Compound  Symmetry  Theory  Work function [eV]
SnSbTe3 (001) surface  P21/m, no. 11  r²SCAN+rVV10  5.0
Re2V13 (-211) surface  P-1, no. 2  r2SCAN meta-GGA  4.8